Simulation summary

| crystal | system | theory | remark | result |
|---|---|---|---|---|
| amorphous InGaZnO4 | O atom (bonded to 3 In and 1 Zn; 2.73 Å from the defect) at an O vacancy holding one H (charge +1; as H on metal; the missing O was bonded to 3 In; nearest metals In at 2.0 Å, In at 2.1 Å, In at 2.3 Å, Zn at 3.1 Å and In at 3.1 Å) | r2SCAN | such values missed their lab check; a learned potential made the glass | ¹⁷O quadrupole coupling constant (C_Q) -2.13 MHz; electric field gradient asymmetry parameter 0.87 |
| amorphous Ga$_2$O$_3$ (a-Ga$_2$O$_3$) | O atom (bonded to 4 Ga; 2.74 Å from the defect) at an O vacancy holding two H (charge +2; as one H on metal and a hydroxyl; the missing O was bonded to 3 Ga; nearest metals Ga at 1.8 Å, Ga at 1.9 Å, Ga at 2.2 Å, Ga at 2.8 Å and Ga at 2.9 Å) | r2SCAN | such values missed their lab check; a learned potential made the glass | ¹⁷O quadrupole coupling constant (C_Q) 3.63 MHz; electric field gradient asymmetry parameter 0.15 |
| amorphous mixed oxide of indium, gallium and zinc in the atomic proportions 4:2:3 | O atom (bonded to 3 In and 1 Ga; 3.74 Å from the defect) at an O vacancy holding one H (charge -1; as H on metal; the missing O was bonded to 2 In and 2 Zn; nearest metals Zn at 1.8 Å, Zn at 1.9 Å, In at 2.1 Å, In at 2.5 Å and Zn at 3.6 Å) | r2SCAN | such values missed their lab check; a learned potential made the glass; it may ionize in a larger cell; metals trap two of the electrons, and in HSE06 such forms are almost never as stable as charge +1 | ¹⁷O quadrupole coupling constant (C_Q) 1.81 MHz; electric field gradient asymmetry parameter 0.66 |
| amorphous mixed oxide of indium, gallium and zinc in the atomic proportions 1:2:1 | O atom (bonded to 3 Ga; 2.61 Å from the defect) at interstitial H (charge +1; as a hydroxyl; nearest metals Ga at 2.3 Å, Zn at 2.4 Å, Ga at 2.5 Å, Zn at 2.7 Å and Ga at 2.9 Å) | HSE06 on r2SCAN geometries | such values missed their lab check; a learned potential made the glass | ¹⁷O quadrupole coupling constant (C_Q) 6.14 MHz |